DFT results

tetragonal RuPtCoAl3 intermetallic in P4mm, (001) biaxial strain, ε = -1.5% by DFT-r2SCAN → density of states N(E) averaged over approximately E_F ± 0.2 eV 0.293 states/eV per atom, degree of spin polarisation around E_F 8.34 %, highest spin moment of any atom 0.606 μ_B